crystal	symmetry	system	theory	remark	result	measured
Cu2CdSiSTe2Se	Cm	-	GGA-PBEsol	-	lowest optical phonon at the zone centre (negative if imaginary) 41.23 cm⁻¹	-
rubidium sodium scandium selenide (RbNa2Sc3Se6)	Cm	-	HSE	-	volume 25.2 Å³/atom	-
Sr4SiGeO8	F222	+2.25% shear strain between [100] and [001]	B3LYP	without LO-TO splitting	highest zone-center phonon 869 cm-1	-
Cd2Hg2SSe3	P3m1	-	vdW-DF3-opt1	-	formation energy -0.36 eV/atom	-
SrO	P63/mmc	started as wurtzite	r²SCAN	-	density 4.236 g/cm³; mean distance to the nearest neighbour 2.465 Å; lattice constant a 4.270 Å; lattice constant c 5.144 Å; shortest distance from Sr to another atom 2.465 Å	SrO (rock-salt, Fm-3m): density = 5.1 g/cm³
sodium thallium gallium selenide (Na2TlGaSe6)	Cm	-	HSE	-	electron effective mass 0.20 m_e	-
Zn5S2SeTe2	Cm	(001)-plane biaxial strain: +2%, cell clamped out of plane	HSE	-	calculated smallest direct gap 1.847 eV; energy relative to the unstrained cell 7.828 meV/atom; mean in-plane stress, positive in tension 2.506 GPa	-
AlB2-type ScZn2	-	-2% equibiaxial strain in (0001)	r²SCAN	-	density of states within about 0.2 eV of the Fermi level 0.558 states/eV per atom; mean Fermi velocity 5.402 10⁵ m/s; energy relative to the unstrained cell 9.159 meV/atom; mean in-plane stress, positive in tension -4.561 GPa	-
Cu3TaS2Te2	Cmm2	-	HSE	-	calculated smallest direct gap 2.473 eV	-
tetragonal Fe2B	I4/mcm	at 16 GPa	GGA-PBEsol	-	magnetic moment 0.92 μB/atom	Fe2B (I4/mcm) at ambient pressure: saturation moment per atom = 1.27 μB (extrapolated to 0 K)
InAl4N2As3	R3m	-	GGA-PBEsol	-	lowest optical phonon at the zone centre (negative if imaginary) 44.55 cm⁻¹	-
Al2SSe2	I41md	-	r²SCAN+D3(BJ)	doubtful: two programs disagree under rev-vdW-DF2	electron effective mass 0.40 m_e	-
intermetallic Rb2AgBi	Cmcm	-	LDA	-	electron effective mass 0.16 m_e	-
CdHgZn2O4	R3m	-	HSE	-	calculated smallest direct gap 0.483 eV; hole mass (harmonic mean over directions) 0.531 m_e	-
ZrSn2Se4Te2	P3m1	(0001)-plane biaxial strain: +1.5%, cell clamped out of plane	r²SCAN+D3(BJ)	without LO-TO splitting	highest zone-center phonon 240 cm-1	-
Pt2Au	I4/mmm	-	OFR2	-	formation energy 0.05 eV/atom	-
Sc4Rh4TeS3	P-43m	-	PET-OMat-S (machine-learned potential)	-	formation energy -0.96 eV/atom	-
BiSbS2Te	Cm	-	HSE06+D3(BJ)	-	electron effective mass 0.85 m_e	-
intermetallic Hf6MoW2Pd3	Cmmm	-	GGA-PBEsol	doubtful: it relaxed to a cell whose proportions differ from the given one's by over 8%	density of states within about 0.4 eV of the Fermi level 0.682 states/eV per atom; shear modulus (Hill average) 64.21 GPa; Young's modulus (Hill average) 171.4 GPa; highest zone-centre vibration of the computed cell 196.4 cm⁻¹; energy of mixing from Hf2MoPd and Hf2WPd in the P4/mmm structure 0.568 meV/atom; Poisson's ratio (Hill average) 0.335	-
C2GeSi5	Pmm2	-	LAK	-	density of states within about 0.4 eV of the Fermi level 0.032 states/eV per atom	-
scandium aluminum nitride (ScAlN2)	P4/nmm	-	B1WC	-	calculated smallest direct gap 1.264 eV	-
ZrAgGa2	P4/mmm	at 3 GPa	r²SCAN	-	density of states within about 0.2 eV of the Fermi level 0.325 states/eV per atom; mean Fermi velocity 6.861 10⁵ m/s	-
lithium calcium aluminum oxide (LiCa2AlO4)	I-42m	-	MACE-MPA-0 (machine-learned potential)	doubtful: it relaxed to a cell whose proportions differ from the given one's by over 8%	lowest optical phonon at the zone centre (negative if imaginary) -31.76 cm⁻¹	-
In6AlP4As3	R3m	-	PET-OMat-S (machine-learned potential)	-	volume 26.9 Å³/atom	-
intermetallic ScMnPb	P63/mmc	-	GGA-PBEsol	-	Poisson's ratio (Hill average) 0.278; longitudinal speed of sound in a polycrystal 3.970 km/s; transverse speed of sound in a polycrystal 2.201 km/s; elastic Debye temperature 272.9 K	-
K4IBrCl2F4	Amm2	-	HSE	-	calculated smallest direct gap 3.369 eV	-
Na2TlPSe4	I-42m	at 2 GPa	GGA-PBEsol	without LO-TO splitting	highest zone-center phonon 417 cm-1	-
molybdenum tungsten oxide (Mo3WO8)	Pm-3m	-	r²SCAN	-	density 8.325 g/cm³; mean distance to the nearest neighbour 2.131 Å; lattice constant a 4.927 Å; mean distance from Mo to its 8 nearest neighbours 2.135 Å; mean distance from W to its 8 nearest neighbours 2.130 Å	-
intermetallic Ru2Ir2Co	Immm	-	PET-OMat-S (machine-learned potential)	without LO-TO splitting	highest zone-center phonon 231 cm-1	-
TlInCd2F4Cl2	I4mm	P = 1 GPa	DD-r²SCANH	-	calculated smallest direct gap 4.396 eV	-
intermetallic TaPtZn2	P4mm	-	LDA	-	density of states within about 0.2 eV of the Fermi level 0.318 states/eV per atom; mean Fermi velocity 5.370 10⁵ m/s	-
intermetallic Au4InPd7	P-43m	-	PBEsol+DMFT	-	largest lasting moment of a d shell in the paramagnet 0.041 μB; largest instantaneous moment of a d shell 0.656 μB; mass enhancement of the quasiparticles 1.052	-